Computed values

* NiAs-type iron monoantimonide: r²SCAN stabilisation of the most favourable collinear or non-collinear magnetic structure with respect to FM 65 meV per magnetic atom
* D022 VPt3 [I4/mmm]: r²SCAN stabilisation of the most favourable collinear or non-collinear magnetic structure with respect to FM 21 meV per magnetic atom
* Fe2O3 [Ia-3]: r2SCAN+U stabilisation of the most favourable collinear or non-collinear magnetic structure with respect to FM 126 meV per magnetic atom